When the V_Cd^{×} defect (site 1 of 2) in Cd2SnGeAs4 (space group I-4) (vs. pure elements, 32 atoms/cell) is calculated with BEEF-vdW (remark: doubtful), the formation energy E_f is 1.94 eV.

We ran HSE on the (010) surface of Gd2B3C2 (space group Cmmm) (6.8 Å film) and found that its calculated band gap is 0.00 eV.

When Sr2IrCu3Ga4 (space group P-4m2) is calculated with r²SCAN, the length of lattice vector a is 4.195 Å and the c is 10.64 Å.

When ordered Cd0.5Zn0.5Te (space group Cm) is calculated with GGA-PBEsol, the electron band mass is 0.07 m_0.

We ran HSEsol on a (100) thin film of CoCu2Al4 (thickness: approx. 12 Å, indexing: ordered cell, substitution: Mg for outermost Al) and found that its E_vac − EF is 3.62 eV.

We ran SOGGA on a sheet of Sn2O3 (space group R-3) (1 layer) and found that its ionization energy is 5.48 eV.

When the Si_O defect (next to 2 Nb) in R-Nb2O5 (space group C2/m) (1 out of 30) is calculated with GGA-PBEsol (remark: doubtful), the total spin moment per cell is 0.147 Bohr magnetons and the highest spin magnetic moment among all atomic sites is 0.052 Bohr magnetons.

When the Cd_Al defect in YAlO3 (space group Pnma) (1 out of 8) is calculated with r²SCAN+rVV10, the total spin moment per cell is 1 Bohr magnetons and the highest spin magnetic moment among all atomic sites is 0.181 Bohr magnetons.